Computed values

When V_O defect in amorphous InGaZnO4 generated with a cooling rate of 3 K/ps (168-atom sample no. 5) is calculated with HISS + transition-state theory with r²SCAN prefactors (remark: a learned potential made the glass; not checked against measurements), the log10 of the defect diffusivity in cm²/s, charge +2, 100 °C is -23.1, the log10 of the defect diffusivity in cm²/s, charge +2, 200 °C is -18.7, the log10 of the defect diffusivity in cm²/s, charge +2, 300 °C is -15.8 and the log10 of the defect diffusivity in cm²/s, charge +2, 400 °C is -13.8.